First-principles data

ScCr$_2$Te$_4$ (C2/m), (001)-oriented surface, 6.1-Å-thick slab by PBEsol+SOC => work function Φ 4.96 eV
BaAg$_2$Zn$_2$ (I4/mmm), (100)-oriented surface, 9.4-Å-thick slab by DFT-PBEsol => work function Φ 3.32 eV
Sc$_4$Zn$_3$Al (R$\bar{3}$m), (11$\bar{2}$0)-oriented surface, 9.4-Å-thick slab by DFT-r2SCAN => work function Φ 3.88 eV
AuAl2, (311) film, about 13 Å thick, with Ga for the outermost Al by DFT-PBEsol => work function Φ 4.69 eV
Sc$_5$Sb$_4$Te (I4/m), (001)-oriented surface, 8.7-Å-thick slab by DFT-r2SCAN => work function Φ 3.81 eV
SbP (P-1), sheet, 1 layer by HSE06+D3(BJ) (remark: doubtful) => work function Φ 4.53 eV
ordered Mg$_{0.8}$Zn$_{0.2}$Ag, (110) film, around 9 Å in thickness by optB88-vdW => work function Φ 3.89 eV
ScPtAgZn, (110) film, around 9 Å in thickness by DFT-r2SCAN => work function Φ 4.10 eV
SrZnGa2Sn (Imm2), (100) surface, 8.9 Å film by HISS => work function Φ 4.01 eV
TiTa$_4$W$_5$ (P4/mmm), (110)-oriented surface, 6.8-Å-thick slab by r2SCAN+SOC => work function Φ 4.88 eV
MnP-type FeAs (Pnma), (001) surface, 5.9 Å film by BEEF-vdW (remark: not the ground state) => work function Φ 5.10 eV
Hf$_2$Co$_3$Ge (P6$_3$/mmc), (10$\bar{1}$0)-oriented surface, 8.6-Å-thick slab by optPBE-vdW => work function Φ 4.21 eV
Au$_2$Cu$_3$, (001) film, ca. 15 Å thick, outermost gold exchanged for silver by DFT-PBEsol => work function Φ 4.35 eV
Y$_4$RhNi (C2/c), (001)-oriented surface, 10.1-Å-thick slab by r2SCAN+rVV10 => work function Φ 3.02 eV
ScZr$_2$In$_3$ (Cmmm), (010)-oriented surface, 13.3-Å-thick slab by DFT-PBEsol => work function Φ 3.99 eV
IrPd$_5$ (P$\bar{6}$m2), (11$\bar{2}$0)-oriented surface, 8.2-Å-thick slab by DFT-HSE06 => work function Φ 4.90 eV
Hf$_2$Ge (I4/mcm), (101)-oriented surface, 4.1-Å-thick slab by MS-B86bl => work function Φ 3.59 eV
Co$_3$Ga$_2$Al$_2$ (R$\bar{3}$m), (0001)-oriented surface, 12.8-Å-thick slab by DFT-r2SCAN => work function Φ 4.91 eV
NbSn$_2$PtS$_8$ (P2/m), sheet, 2L by DFT (LDA) => work function Φ 5.93 eV
CaFeCoC2 (I-4m2), (100) surface, 8.5 Å film by DFT (LDA) => work function Φ 4.11 eV
NdRu2Ge2 (I4/mmm, No. 139), (100) surface, 6.3 Å thick film by DFT-PBEsol => work function Φ 4.26 eV
LuCuSi (P6$_3$/mmc), (11$\bar{2}$0)-oriented surface, 6.1-Å-thick slab by optB88-vdW => work function Φ 4.44 eV
Fe$_3$PtNi$_2$, (110) film, thickness t ≈ 7 Å (ordered-cell indices), Mn substitution at the outermost Fe sites by DFT-PBEsol => work function Φ 4.64 eV
Y$_2$CuTe, (010) film, thickness t ≈ 11 Å (ordered-cell indices), Se substitution at the outermost Te sites by PBEsol+SOC => work function Φ 3.32 eV